DFT results

At the r2SCAN+U+rVV10 level, MnCsBr$_3$ [Pm$\bar{3}$m, No. 221] shows a computed least direct gap of 3.53 eV.
At the DFT (r2SCAN) level, Fe$_3$Ca$_4$O$_9$ [Cm, No. 8] shows a computed band gap of 0.00 eV.
According to r2SCAN+rVV10, GaNi$_2$Mn$_2$ [I4/mmm, No. 139] has a density of 8.03 g/cm³, an energy above competing phases of 50 meV/atom, a cohesive energy of 4.25 eV/atom and a states at Fermi level of 0.45 per eV per atom.
According to r2SCAN+U, FeCoTeO$_6$ [P4$_2$nm, No. 102] has a volume of 10.6 Å³ per atom.